Simulation summary

Task: estimate the r2SCAN result for the Li2 Mg1 O4 Ti1(100) surface in I-4m2 (thickness t = 6.0 Å).
Answer: ionization potential 5.78 eV

Task: estimate the HSE06 result for the ordered CdSn0.5Si0.5As2(100) surface in I-4 (thickness t = 6.0 Å).
Answer: ionization potential 4.90 eV

Task: estimate the HISS result for Zn replacing In in a sheet of ordered In0.5Ga0.5Te (site fraction 1/9) (remark: doubtful).
Answer: ionization potential 5.85 eV

Q: What does r2SCAN give for a neutral S vacancy (next to 2 As) in a sheet of AsS2 (30-atom cell) (remark: doubtful)?
A: The ionization potential is 5.67 eV.

Q: What does HISS+SOC give for the scheelite LuLF(101) surface (thickness t = 9.2 Å)?
A: The ionization potential is 10.47 eV.

Q: What does r²SCAN+D3(BJ) give for the (010) surface of NbVO5 in P21/m (5.5 Å film)?
A: The ionization potential is 7.49 eV.

Task: estimate the WC result for the ordered Sr0.8Ca0.2O(001) surface in I4/m (thickness t = 5.1 Å).
Answer: ionization potential 2.99 eV

Task: estimate the r2SCAN result for the magnesium metagermanate ilmenite(10-11) surface (thickness t = 12.3 Å).
Answer: ionization potential 6.19 eV